DFT results

## Ba3SSe2 (space group C2/c), antimony substituting for sulfur, 1/6 substitution
TM results
total spin moment ms of the cell: 1 Bohr magnetons

## In3AlN4 (space group Pc)
r2SCANh results
calculated widest band gap in the vicinity of the Fermi level: 1.445 eV
calculated occupied-unoccupied gap: 1.445 eV

## MgInSnBi, (110)-oriented slab, around 7 Å in thickness, indices relative to the ordered structure's axes
HSE03 results
calculated energy band gap: 0.00 eV

## Ta3RhCo8 (space group P2/m), niobium substituting for tantalum (next to 10 Co and 2 Rh), 1/6 substitution
r2SCAN meta-GGA results
length of lattice vector a: 5.144 angstrom
unit-cell edge length b: 3.634 angstrom
c-axis lattice parameter: 8.116 angstrom
mean dopant-site bond length (CN = 12): 2.578 angstrom
ΔV_atom/V_atom: 0.021 %